{"formula": "orthorhombic NbV4W3", "sg": "Pmmm, #47", "xc": "DFT (r2SCAN)", "CIELAB lightness L*": 80, "CIE a*": -1, "colour coordinate b*": 1, "metric chroma C*ab": 1}
{"formula": "monoclinic Ca3La2Ir3O14", "sg": "C2/m, #12", "xc": "DFT (r2SCAN)", "largest sphere-integrated spin magnetisation [μ_B]": 0.94}
{"formula": "Mg8Zn", "sg": "I4/mmm", "xc": "DFT (r2SCAN)", "remark": "metallic, and in good metals electrons carry most of the heat", "ratio of bulk to shear moduli (K/G)": 2.92, "vl [km/s]": 5.21, "transverse acoustic velocity [km/s]": 2.53, "mean acoustic wave velocity [km/s]": 2.84, "θ_Debye [K]": 305, "minimum lattice thermal conductivity [W/m-K]": 0.74}
{"formula": "orthorhombic Y11Pt4Zn9", "sg": "Cmmm, #65", "xc": "DFT (r2SCAN)", "bare plasma frequency ωpl [eV]": 2.82, "root-mean-square Fermi velocity [×10⁵ m/s]": 3.15, "product of electrical resistivity ρ and carrier mean free path λ [×10⁻¹⁶ Ω m²]": 21.5, "smallest intraband plasma frequency [eV]": 2.00, "maximum plasma frequency [eV]": 3.72, "ρ × λ (best axis) [×10⁻¹⁶ Ω m²]": 13.9}